At the r2SCAN level, the 11 O atoms (those within 4 Å of the defect) at an O vacancy holding one H (charge +1; as H on metal; the missing O was bonded to 1 In, 1 Ga and 1 Zn; nearest metals Ga at 1.8 Å, Zn at 2.1 Å, In at 2.4 Å, Zn at 3.0 Å and Ga at 3.5 Å) in InGaZnO$_4$ in the amorphous phase (remark: not checked against measurements; a learned potential made the glass; includes a lasting rearrangement of the glass; without the cell's charged background, about 0.2 eV higher per unit of positive charge) shows a mean initial-state O 1s binding-energy shift (relative to the same atoms without the defect) of 0.15 eV.